Simulation summary

Crystal	Symmetry	Theory	Electron density-of-states effective mass [m0]	300 K effective density of conduction-band states N<sub>C</sub> [per cm³]	Energy difference between the first and second conduction bands [eV]	Effective mass (holes) [m0]	Effective hole mass for density of states calculations [m0]	Effective density of states in the valence band at 300 K [per cm³]
monoclinic Cs<sub>2</sub>Ga<sub>3</sub>As<sub>5</sub>O<sub>18</sub>	C2/c	r²SCAN	0.47	8.2e+18	0.98	15	12	1e+21
monoclinic Y<sub>2</sub>TmRb<sub>3</sub>Se<sub>6</sub>	C2/m	r2SCAN+rVV10	1.3	3.9e+19	0.32	0.74	1.4	4.3e+19
monoclinic Li<sub>3</sub>AtBr<sub>2</sub>	Cc	r2SCAN+rVV10	0.35	5.1e+18	1.56	3.2	6.8	4.5e+20
hexagonal Li<sub>2</sub>O<sub>2</sub> (dilithium peroxide)	P-6m2	r²SCAN	1.6	5.1e+19	4.90	2.7	4.4	2.3e+20
C8H14I2N2	Cmce	r2SCAN+rVV10	12	1.1e+21	0.00	1.6	4.5	2.4e+20
C12H8N2O4S3	P21212	r2SCAN+rVV10	24	3e+21	0.00	9.2	11	9.5e+20
trigonal Be<sub>2</sub>NaCs<sub>3</sub>F<sub>8</sub>	P-3m1	r²SCAN	0.49	8.6e+18	0.94	10	14	1.3e+21